Simulation summary

orthorhombic Ca2SnO4 (calcium orthostannate) (Pbam), external pressure of 9 GPa by DFT-PBEsol → total (electronic + ionic) dielectric constant 11